We ran PBEsol+DMFT on Mg$_{2}$Fe$_{2}$Ge$_{2}$N in C2/m and found that its largest lasting moment of a d shell in the paramagnet is 0.294 μB, its largest instantaneous moment of a d shell is 1.788 μB and its mass enhancement of the quasiparticles is 1.368.
When FeIr6Cu in P4/mmm is calculated with PBEsol+DMFT, the largest lasting moment of a d shell in the paramagnet is 1.049 μB, the largest instantaneous moment of a d shell is 2.107 μB and the mass enhancement of the quasiparticles is 1.254.
We ran PBEsol+DMFT on Co4ZnGaN2 in P-6m2 and found that its largest lasting moment of a d shell in the paramagnet is 0.136 μB, its largest instantaneous moment of a d shell is 1.451 μB and its mass enhancement of the quasiparticles is 1.349.
We ran PBEsol+DMFT on V6C3B in R3 and found that its largest lasting moment of a d shell in the paramagnet is 0.131 μB, its largest instantaneous moment of a d shell is 1.795 μB and its mass enhancement of the quasiparticles is 1.253.
When W$_{2}$MoTe$_{6}$ in P$\bar{6}$m2 is calculated with PBEsol+DMFT, the largest lasting moment of a d shell in the paramagnet is 0.000 μB and the largest instantaneous moment of a d shell is 1.787 μB.
We ran PBEsol+DMFT on Co2IrNi3Ga2 in P-4m2 (+0.75% biaxial strain in the (001) plane) and found that its largest lasting moment of a d shell in the paramagnet is 1.221 μB, its largest instantaneous moment of a d shell is 1.720 μB and its mass enhancement of the quasiparticles is 2.651.
When Co6SiSb in P4/mmm (-2.25% uniaxial strain along [001], other dimensions held) is calculated with PBEsol+DMFT, the largest lasting moment of a d shell in the paramagnet is 0.543 μB, the largest instantaneous moment of a d shell is 1.505 μB and the mass enhancement of the quasiparticles is 1.677.
We ran PBEsol+DMFT on CrMoN2 in P4/mmm and found that its largest lasting moment of a d shell in the paramagnet is 2.274 μB and its largest instantaneous moment of a d shell is 2.746 μB.
We ran PBEsol+DMFT on triiron silicide in Fm$\bar{3}$m ([111] axis strained uniaxially by -3%) and found that its largest lasting moment of a d shell in the paramagnet is 2.275 μB and its largest instantaneous moment of a d shell is 2.561 μB.
We ran PBEsol+DMFT on AlNi$_{2}$Cu$_{5}$ in C2/m and found that its largest lasting moment of a d shell in the paramagnet is 0.065 μB, its largest instantaneous moment of a d shell is 0.945 μB and its mass enhancement of the quasiparticles is 1.221.
When ZrTiIr in Imma (-1% biaxial strain in the (001) plane) is calculated with PBEsol+DMFT, the largest lasting moment of a d shell in the paramagnet is 0.118 μB, the largest instantaneous moment of a d shell is 1.603 μB and the mass enhancement of the quasiparticles is 1.078.
We ran PBEsol+DMFT on Co$_{3}$CuO in Pm$\bar{3}$m and found that its largest lasting moment of a d shell in the paramagnet is 1.120 μB, its largest instantaneous moment of a d shell is 1.632 μB and its mass enhancement of the quasiparticles is 4.242.
We ran PBEsol+DMFT on Ba$_{4}$NiP in P2/m and found that its largest lasting moment of a d shell in the paramagnet is 0.020 μB, its largest instantaneous moment of a d shell is 0.770 μB and its mass enhancement of the quasiparticles is 1.006.
When Mn$_{2}$Co$_{3}$Al in Cmmm ([001] axis strained uniaxially by +1%) is calculated with PBEsol+DMFT, the largest lasting moment of a d shell in the paramagnet is 3.152 μB and the largest instantaneous moment of a d shell is 3.397 μB.
We ran PBEsol+DMFT on Ru$_{2}$BiO$_{6}$ in P$\bar{3}$1m (ε$_{biax}$ = +2% in the (0001) plane) and found that its largest lasting moment of a d shell in the paramagnet is 1.434 μB, its largest instantaneous moment of a d shell is 2.038 μB and its mass enhancement of the quasiparticles is 3.031.
When TiIrCuIn in F-43m (on the lattice of ZrIrCuIn) is calculated with PBEsol+DMFT, the largest lasting moment of a d shell in the paramagnet is 0.200 μB, the largest instantaneous moment of a d shell is 1.585 μB and the mass enhancement of the quasiparticles is 1.134.
When Pd$_{2}$AuBi$_{4}$ in R$\bar{3}$m is calculated with PBEsol+DMFT, the largest lasting moment of a d shell in the paramagnet is 0.007 μB, the largest instantaneous moment of a d shell is 0.690 μB and the mass enhancement of the quasiparticles is 1.007.
When ScRh$_{2}$Ga$_{4}$ in R$\bar{3}$m is calculated with PBEsol+DMFT, the largest lasting moment of a d shell in the paramagnet is 0.033 μB, the largest instantaneous moment of a d shell is 1.178 μB and the mass enhancement of the quasiparticles is 1.031.
We ran PBEsol+DMFT on MnFeCo3PtNi2 in P2/m (+1.2% biaxial strain in the (001) plane) and found that its largest lasting moment of a d shell in the paramagnet is 3.294 μB and its largest instantaneous moment of a d shell is 3.519 μB.
We ran PBEsol+DMFT on B2 TiRu in Pm$\bar{3}$m ([111] axis strained uniaxially by -1.5%) and found that its largest lasting moment of a d shell in the paramagnet is 0.045 μB, its largest instantaneous moment of a d shell is 1.556 μB and its mass enhancement of the quasiparticles is 1.115.
When Fe$_{2}$CoGe in P4/mmm is calculated with PBEsol+DMFT, the largest lasting moment of a d shell in the paramagnet is 1.700 μB and the largest instantaneous moment of a d shell is 2.261 μB.
We ran PBEsol+DMFT on Zr$_{4}$RuAu in P4/mmm and found that its largest lasting moment of a d shell in the paramagnet is 0.066 μB, its largest instantaneous moment of a d shell is 1.471 μB and its mass enhancement of the quasiparticles is 1.026.
We ran PBEsol+DMFT on TiMo$_{2}$Si$_{2}$C$_{5}$ in P3m1 and found that its largest lasting moment of a d shell in the paramagnet is 0.172 μB, its largest instantaneous moment of a d shell is 1.743 μB and its mass enhancement of the quasiparticles is 1.118.
When Ru2DyBP in Cmcm is calculated with PBEsol+DMFT, the largest lasting moment of a d shell in the paramagnet is 0.065 μB, the largest instantaneous moment of a d shell is 1.486 μB and the mass enhancement of the quasiparticles is 1.105.
When NiPtAl$_{2}$ in P4/mmm ([100]–[001] shear strain: +4.5%) is calculated with PBEsol+DMFT, the largest lasting moment of a d shell in the paramagnet is 0.063 μB, the largest instantaneous moment of a d shell is 0.946 μB and the mass enhancement of the quasiparticles is 1.129.
When Fe$_{3}$Ni$_{5}$ in P4/mmm (at 6 gigapascals) is calculated with PBEsol+DMFT, the largest lasting moment of a d shell in the paramagnet is 2.141 μB and the largest instantaneous moment of a d shell is 2.536 μB.
When CaRhCoP$_{2}$ in I$\bar{4}$m2 (at 8 gigapascals) is calculated with PBEsol+DMFT, the largest lasting moment of a d shell in the paramagnet is 0.358 μB, the largest instantaneous moment of a d shell is 1.395 μB and the mass enhancement of the quasiparticles is 1.451.
We ran PBEsol+DMFT on Cs$_{2}$NiRhS$_{4}$ in P2/c ([010] axis strained uniaxially by -2%) and found that its largest lasting moment of a d shell in the paramagnet is 0.660 μB, its largest instantaneous moment of a d shell is 1.216 μB and its mass enhancement of the quasiparticles is 1.877.
We ran PBEsol+DMFT on MnCo$_{4}$Al$_{5}$ in P4/mmm ([100] axis strained uniaxially by +1.5%) and found that its largest lasting moment of a d shell in the paramagnet is 1.996 μB and its largest instantaneous moment of a d shell is 2.592 μB.
When ScPd2Ga4 in R-3m is calculated with PBEsol+DMFT, the largest lasting moment of a d shell in the paramagnet is 0.009 μB, the largest instantaneous moment of a d shell is 0.781 μB and the mass enhancement of the quasiparticles is 1.008.
We ran PBEsol+DMFT on MgScRhPt in F-43m and found that its largest lasting moment of a d shell in the paramagnet is 0.067 μB, its largest instantaneous moment of a d shell is 1.097 μB and its mass enhancement of the quasiparticles is 1.058.
We ran PBEsol+DMFT on Cd$_{2}$InVAs$_{4}$ in I$\bar{4}$ and found that its largest lasting moment of a d shell in the paramagnet is 0.095 μB, its largest instantaneous moment of a d shell is 1.817 μB and its mass enhancement of the quasiparticles is 1.106.